formula & space group & theory & result & experiment \\
\hline
IrTlF₈ & P1̄, #2 & r²SCAN & density 6.25 g/cm³; energy above competing phases 45 meV/atom; cohesive energy 3.37 eV/atom & - \\
Os₃La₂B₅ & C2, #5 & r²SCAN & density 10.25 g/cm³; energy above competing phases 0 meV/atom; cohesive energy 6.86 eV/atom; states at Fermi level 0.40 per eV per atom & - \\
MnCs₂F₆ & Fm3̄m, #225 & r2SCAN+U & density 4.03 g/cm³; energy above competing phases -63 meV/atom & density 4.068 g/cm³ (K2PtCl6 type, X-ray density) \\
Rh₂KGe₂ & I4/mmm, #139 & r²SCAN & density 6.36 g/cm³; energy above competing phases -54 meV/atom; cohesive energy 4.40 eV/atom; states at Fermi level 0.35 per eV per atom & - \\
AlKO₂ & I4̄2d, #122 & r²SCAN & density 2.84 g/cm³; energy above competing phases -146 meV/atom; cohesive energy 5.34 eV/atom & - \\
MgCaSiO₄ & C2/c, #15 & r²SCAN & density 3.30 g/cm³; cohesive energy 6.00 eV/atom & MgCaSiO4 (monticellite, Pnma): density 3.016 g/cm³ \\
CuLiGe & Fmmm, #69 & r²SCAN & density 5.49 g/cm³; energy above competing phases 51 meV/atom; cohesive energy 3.31 eV/atom; states at Fermi level 0.21 per eV per atom & - \\
Ni₃TeO₆ & C2, #5 & r2SCAN+U & density 5.88 g/cm³; energy above competing phases 61 meV/atom & - \\
BiNbSiO6 & P312 & r²SCAN & density 6.49 g/cm³; energy above competing phases 123 meV/atom; cohesive energy 5.80 eV/atom & - \\
Mn₂RbP₂H & I4mm, #107 & r²SCAN & density 3.70 g/cm³; energy above competing phases -64 meV/atom; cohesive energy 3.30 eV/atom & - \\
RbCrS₂O₈ & C2/m, #12 & r²SCAN & density 3.00 g/cm³; cohesive energy 4.56 eV/atom & - \\
Zn₃K₂Si₂Se₈ & C2, #5 & r2SCAN+rVV10 & density 4.43 g/cm³; cohesive energy 3.39 eV/atom & - \\
MgGa2S4 & I-4 & r²SCAN & density 3.12 g/cm³; energy above competing phases 6 meV/atom; cohesive energy 3.82 eV/atom & - \\
Cs2HgCdF6 & Fm-3m & r2SCAN+rVV10 & density 6.30 g/cm³; energy above competing phases 1 meV/atom; cohesive energy 3.41 eV/atom & - \\
Mn(NH3)S & P21/m & r2SCAN+rVV10 & density 2.18 g/cm³; energy above competing phases 2 meV/atom; cohesive energy 3.67 eV/atom & - \\
Fe₂P & P6̄2m, #189 & r²SCAN & density 7.21 g/cm³; energy above competing phases 19 meV/atom; cohesive energy 4.55 eV/atom; states at Fermi level 0.45 per eV per atom & density 6.8 g/cm³ (300 K) \\
Ca2LuF7 & Cmme & r²SCAN & density 4.94 g/cm³; energy above competing phases 66 meV/atom; cohesive energy 5.70 eV/atom & - \\
AlNaGe & P4/nmm, #129 & r²SCAN & density 3.21 g/cm³; states at Fermi level 0.11 per eV per atom & - \\
EuMgC₂O₆ & Pmc2₁, #26 & r²SCAN & density 4.43 g/cm³; energy above competing phases 86 meV/atom; cohesive energy 5.83 eV/atom & - \\
TcOCl₂·2H₂O & I222, #23 & r2SCAN+rVV10 & density 2.96 g/cm³; energy above competing phases 58 meV/atom; cohesive energy 3.83 eV/atom; states at Fermi level 0.25 per eV per atom & - \\
HfSiO4 & I41/amd & PBE & density 6.77 g/cm³; energy above competing phases -15 meV/atom; cohesive energy 7.05 eV/atom & density 6.97 g/cm³ (hafnon (zircon type)) \\
C₂O₂S₃ & P2₁, #4 & r2SCAN+D4 & density 1.98 g/cm³; energy above competing phases 247 meV/atom & - \\
Cs2P2S6 & Immm & r²SCAN & density 2.73 g/cm³; energy above competing phases -69 meV/atom; cohesive energy 3.43 eV/atom & - \\
Er₂SrBaSe₃S₂ & Cmc2₁, #36 & PBE & density 5.63 g/cm³; energy above competing phases 42 meV/atom & - \\